Simulation summary

crystal  space group  theory  calculated G0W0+SOC direct band gap [eV]  calculated difference between the direct and fundamental band gaps (G0W0+SOC) [eV]
KTlSe  Pnma  G₀W₀@r2SCAN (with r2SCAN's spin-orbit coupling added)  1.31  0.23